Crystal; Symmetry; Case; Functional; Remark; Result
AlH3(NMe3) adsorbed on bare Ir(111); -; coverage 0.98 per nm², intact; vdW-DF2; "the same calculation in r2SCAN+rVV10 missed its lab check; at best metastable, as a reacted form is lower in r2SCAN+rVV10"; adsorption energy (negative if bound) -0.29 eV
gaseous Rh(C2H4)2; -; name: bis(ethylene)rhodium; ωB97X-D3(BJ); -; "Rh–C distance (center to ligand) 2.127 Å; C2H4-Rh-C2H4 angle 180 degrees"
β-Si3N4(0001) (6.0 NH2/nm², 6.0 NH/nm²); -; "N atom (in C6H23HfN6Ti; bonded to 2 H, Hf and Ti) of the adsorbed product of the step Hf-N-H* + Ti(NMe2)4 → Hf-N-Ti(NMe2)3* + HNMe2 (earlier: HfCl4 binds at N-H and loses Cl as HCl, then NH3 replaces the grafted group's Cl with NH2, releasing HCl (three times)), coverage 0.67 per nm²"; r2SCAN ΔSCF on r2SCAN+rVV10 geometries; "its lab check passed, but had no case like this; the product may have lower forms"; "E_B(N 1s) (adsorbate-free surface E_vac = 0, calibrated to one experimental line) 401.06 eV; N 1s CLS relative to the substrate component 0.64 eV; initial-state part of BE(N 1s) − BE(substrate N 1s) 0.11 eV; core-hole screening contribution to the N 1s BE shift relative to the substrate signal 0.53 eV"
the Σ3 (22-1)/(001)[1-10] asymmetric tilt grain boundary in rock-salt HfN; -; -; RPBE; "not checked against measurements; a lower structure may exist; the cut leaves faces that lie above the crystal's plain ones"; work of separation 2.60 J/m^2
the gas-phase dissociation RuCp(CO)⁻ → Ru(CO) + Cp⁻; -; -; ωB97M-V//ωB97X-D3(BJ); not checked against measurements; reaction energy for dissociation at 0 K 2.87 eV
amorphous In-Ga-Zn oxide (In:Ga:Zn = 1:3:2); -; "O atom (bonded to 2 Ga and 1 Zn; to 2 Ga and 2 Zn without the defect; 3.82 Å from the defect) at an O vacancy (charge +2; the missing O was bonded to 1 In, 1 Ga and 1 Zn; nearest metals Zn at 1.7 Å, Ga at 2.0 Å, In at 2.3 Å, Ga at 2.6 Å and Ga at 2.8 Å)"; HSE06 on r2SCAN geometries; "such values missed their lab check; a learned potential made the glass"; ¹⁷O QCC (C_Q) 5.38 MHz
SiHF adspecies on the Si termination of Mo3Si(110); -; -; r2SCAN+rVV10//rev-vdW-DF2; "the same calculation in rev-vdW-DF2 missed its lab check; some starts fell apart, so it may be short-lived"; formation energy referenced to gas-phase HF, SiH4 and H2 -2.14 eV
reaction Rh(acac)3* → Rh(CH3C(O)CHC(CH2)O)(acac)2* + H* on Rh(111) precovered with 0.6 acac per nm²; -; 1.57 nm² cell, acac: acetylacetonate; harmonic transition-state theory on optB88-vdW//rev-vdW-DF2; "the same calculation in rev-vdW-DF2 missed its lab check on clean surfaces' barriers; any barrier to entering the layer is left out; may be too fast, as any rise to the separated fragments isn't counted"; common logarithm of the reaction probability per surface collision from the gas phase at 300 °C, layer blocking not included 0.0
gaseous Al2(OSiMe3)2Cl4 in the saturated vapor over solid Al2(OSiMe3)2Cl4; -; molecular crystal, space group P21/c, 2 formula units per primitive cell; r2SCAN+rVV10//rev-vdW-DF2; "the same calculation in rev-vdW-DF2 missed its lab check on differences between like compounds; melting and decomposition are ignored"; mole fraction at T(P_vap = 1 Torr) 1
MoO2(C3H2O4)(OH)(H2O)⁻ (aq); -; "distorted octahedral, singlet, ligand bound by 2 carboxyl O; ligand, in any protonation state: malonate"; B3LYP-D4/C-PCM with no outer waters; -; highest normal-mode frequency (harmonic) 3828 cm⁻¹
cleavage of free ZrF(OH)3⁺ into ZrF(OH)2 and OH with the charge remaining on ZrF(OH)2; -; -; ωB97M-V//ωB97X-D3(BJ); not checked against measurements; reaction energy for dissociation at 0 K 1.43 eV
H_O in low-density a-InGaZnO4 (4.75 g/cm³); -; -; HSE06 (relaxed in HSE06); "a learned potential made the glass; not checked against measurements; the RPA puts such levels lower in energy; some of its traps are shallow in r2SCAN, and may ionise in a larger cell"; "standard deviation of the (+1/-1) charge transition level over sites 0.26 eV; σ of ε(+1/-1) over sites, after any downhill hop at each charge 0.26 eV"
pair of neutral Si and Tl atoms in vacuum; -; lowest electronic state found, positive if the Tl end is positive; scalar-relativistic r2SCAN; -; "dipole moment with the atoms 0.6 Å apart -0.77 D; dipole moment with the atoms 0.7 Å apart 0.04 D; dipole moment with the atoms 0.8 Å apart 1.86 D; dipole moment with the atoms 0.9 Å apart 1.17 D; dipole moment with the atoms 1 Å apart -0.11 D; dipole moment with the atoms 1.1 Å apart 0.22 D"
the gas-phase reaction MnCp(CO)2(PF3) → MnCp(CO)2 + PF3; -; -; ωB97M(2)//PBE0-D3(BJ); "this method missed its lab check; far from the other functionals; a ground state's spin is unsure"; bond dissociation enthalpy at 298 K 312.3 kJ mol⁻¹
H abstraction from adsorbed BHOC(CH3)(CHC(CH3)(O)), giving BOC(CH3)(CHC(CH3)(O))* + H*, on Mo(321); -; -; harmonic transition-state theory on RPBE//rev-vdW-DF2; -; "lg(k_fwd/s⁻¹) at 200 °C 11.8; lg(k_fwd/s⁻¹) at 300 °C 12.1; lg(k_fwd/s⁻¹) at 400 °C 12.3; log10 of the reverse rate coefficient in s⁻¹ per surface site at 300 °C, for unit coverages of the reacting species 10.8"
pair of neutral Ag and Hg atoms in vacuum; -; lowest electronic state found, head-on collision, by centre-of-mass energy; scalar-relativistic ωB97M-V; not checked against measurements; "distance of closest approach at 1 eV 2.234 Å; distance of closest approach at 3 eV 2.053 Å; distance of closest approach at 10 eV 1.808 Å; distance of closest approach at 30 eV 1.560 Å; distance of closest approach at 100 eV 1.271 Å; distance of closest approach at 300 eV 1.009 Å"
gaseous SbHMe; -; name: hydrido(methyl)antimony; ωB97M-V//ωB97X-D3(BJ); not checked against measurements; "IP_vert 8.03 eV; adiabatic ionization energy (AIE) 7.99 eV; VEA 1.00 eV; adiabatic electron affinity 1.06 eV; vertical electron detachment energy of the anion 1.06 eV"
a free-standing (001) film of 6 cation layers cut from polar orthorhombic (Pca21) HfO2; -; polar axis c, 1×2 cell, with 2 × (OH⁻ added on the positive face and H⁺ added on the negative face), doped with 1 La for Hf and 1 F for O per 52 Å² cell, dopants in the middle layers; PBEsol on r2SCAN+rVV10 geometries; not checked against measurements; solution energy (taking up hexagonal La2O3 and HF and giving off monoclinic HfO2 and H2O) -0.906 eV per La
amorphous In-Ga-Zn oxide (In:Ga:Zn = 2:2:1); -; "O atom (neighbours Ga at 1.81 Å (which has 4 O), Zn at 2.00 Å (5 O), In at 2.16 Å (5 O); 2.41 Å from the defect) at interstitial H (charge -1; as H on metal; nearest metals Zn at 1.6 Å, In at 2.1 Å, Ga at 2.7 Å, In at 2.8 Å and In at 3.3 Å)"; HSE06 on r2SCAN geometries; "such values missed their lab check; a learned potential made the glass; usually not the lowest form at this charge; includes a lasting rearrangement of the glass"; "¹⁷O QCC (C_Q) -4.61 MHz; electric-field-gradient (EFG) asymmetry η 0.24"
O_Ni defect 0.3 Å beneath the Ni/Si-terminated (111) surface of NiSi; -; axes b < a < c, O relaxes off the site; BEEF-vdW on rescaled rev-vdW-DF2 geometries; "the same calculation in rev-vdW-DF2 missed its lab check on pure metals; reference state: a whole plane shifted sideways, so it may depend on the slab's size"; energy of segregation from the corresponding site 4.0 Å deep to this site (negative if favorable) -1.93 eV
Ru(0001) (clean surface); -; "surface Ru atom (bonded to 9 Ru, and to F of the adsorbate; level with the adsorbate-free surface's top heavy atom; one of 6 alike) beside reacted XeF2 (split into Xe (on Ru) and 2 × F (on Ru)), coverage 0.99 per nm²"; RPBE ΔSCF on r2SCAN+rVV10 geometries; "its lab check passed, but had no case like this; other products may be lower"; "Ru 3d5/2 binding energy (referenced to the Fermi level, calibrated to one measured line) 279.71 eV; Ru 3d5/2 CLS relative to the substrate component -0.29 eV"
Al6Ru; Cmcm; r2SCAN structure, axes b < a < c; r2SCAN; -; "product of bulk resistivity and electron mean free path for current along a, with constant mean free path 66.0 ×10⁻¹⁶ Ω m²; ρλ along the b axis at constant λ 17.0 ×10⁻¹⁶ Ω m²; c-axis ρ₀λ figure of merit in the constant-mean-free-path approximation 21.3 ×10⁻¹⁶ Ω m²; resistivity × mean free path (constant MFP, based on direction-averaged conductivity) 24.8 ×10⁻¹⁶ Ω m²"
formation of SiCl3* and Me-amd* from SiCl3N(C(CH3)(NCH3))(CH3)* on the Si-terminated (011) facet of RhSi in the MnP structure (indexed with b < a < c); -; Me-amd: N,N'-dimethylacetamidinate; optB88-vdW//rev-vdW-DF2; "not checked against measurements; a lower, chelated state may have been missed"; energy change of the surface reaction, each species adsorbed on its own -1.12 eV
pseudomorphic Os on bare ZrN(100); -; 1 monolayer; r2SCAN+rVV10; -; "Φ 3.93 eV; shortest distance between the first layer and substrate N atoms 1.99 Å; mean Bader charge per first-layer atom -0.44 e; top-layer spin magnetic moment per atom (Hirshfeld, absolute value) 0.00 μB; d-band center (ε_d) of the topmost layer relative to E_F -0.86 eV"